polar o-HfO2 (011) (bulk Pmn2_1, free-standing slab, 3 cation layers), indexed on a 3.4 × 5.1 × 3.8 Å cell, bare, faces named by its polarization as cut
functional: HSE06 on r2SCAN+rVV10 geometries
remark: not checked against measurements
ΔE_bulk of the parent phase relative to the m-phase (P21/c): 135.6 meV per cation

freestanding (101)-oriented Hf0.5Zr0.5O2 thin film 8 cation layers thick, cut from the ferroelectric orthorhombic Pca2_1 phase, polar axis c, Hf and Zr in alternate planes, with 2 × (F⁻ added on the positive face and O replaced by F on the negative face) per 37 Å² cell
functional: LDA on r2SCAN+rVV10 geometries
remark: not checked against measurements
ΔE_bulk of the parent phase relative to the m-phase (P21/c): 43.3 meV per cation